body-centered cubic Ta, +2% strain along [001], no Poisson relaxation / DFT (PBEsol) / phonon-limited basal-plane resistivity at 300 K 13.54 uOhm cm / phonon-limited electrical resistivity ρc at 300 K 14.09 uOhm cm / electron-phonon interaction constant lambda 0.985 / electron mean free path at 300 K 3.421 nm; vs measured: unstrained Ta (Im-3m): resistivity 13.5 μΩ cm (298 K), electron–phonon coupling constant 0.65; unstrained Ta (bcc, Im-3m): resistivity 12.4 μΩ cm (293 K)
N6 Ta2 Ti1 V3 [P3m1, no. 156] / DFT (r2SCAN) / phonon-limited basal-plane resistivity at 300 K 33.23 uOhm cm / phonon-limited electrical resistivity ρc at 300 K 276.5 uOhm cm / electron-phonon interaction constant lambda 0.383 / electron mean free path at 300 K 12.60 nm